γ-SeO$_2$
functional: HSE06, on the structure from r2SCAN+rVV10
electronic permittivity in HSE06: 3.78